{"formula": "InB3N4", "sg": "P-43m", "xc": "r²SCAN", "remark": "doubtful: it includes the strain energy of another functional's geometry", "ΔE_mix vs. F4̄3m BN and F4̄3m InN [meV per atom]": 744.0}